With r2SCAN, we obtain for a Zn atom (bonded to 4 O; 2.69 Å from the defect) at an O vacancy holding two H (charge +2; as one H on metal and a hydroxyl; the missing O was bonded to 1 In, 1 Ga and 2 Zn; nearest metals Ga at 1.9 Å, Zn at 2.0 Å, Zn at 2.2 Å, In at 3.1 Å and Ga at 3.5 Å) in amorphous In-Ga-Zn oxide (In:Ga:Zn = 1:3:6) (remark: not checked against measurements; a learned potential made the glass; without the cell's charged background, about 0.2 eV higher per unit of positive charge; with the core hole its sign may differ) an initial-state Zn 1s binding-energy shift (relative to its element's mean in the defect-free film) of -0.72 eV and an initial-state Zn 1s binding-energy shift (relative to the same atom without the defect) of 0.19 eV.

Calculations on a 5-atom Cu cluster on α-cristobalite SiO2(101) with 4.9 Si-CH3 per nm² (lowest form found, unreacted with the surface) with PBEsol (remark: the same calculation in r2SCAN+rVV10 missed its lab check) yield a binding energy per atom against isolated adatoms (positive if bound) of 1.75 eV, an energy to detach one atom as an isolated adatom of 2.07 eV, an energy per atom relative to the bulk metal of 1.98 eV, a binding energy per atom against free atoms (positive if bound) of 2.10 eV and an energy to split into adsorbed clusters of 3 and 2 atoms of 2.07 eV.